First-principles data

Compound, Case, Functional, Remark, "Activation energy for defect diffusion (charge +1, 100–400 °C) [eV]", "Base-10 logarithm of the diffusivity prefactor D_0 in cm²/s in the +1 charge state, 100–400 °C"
interstitial hydrogen in low-density amorphous InGaZnO4 (4.75 g/cm³), "sample #6, 168 atoms", HISS + transition-state theory with r2SCAN prefactors, "a learned potential made the glass; the activation energy is too high, to judge by measurements", 1.59, -1.6